First-principles data

β-ErH2 [Fm-3m] / PBEsol+SOC / calculated band gap: 0.0 eV